HSE06 run on NaP in P212121, (001) surface, 10.0 Å film finished: CBM depth below vacuum = 1.22 eV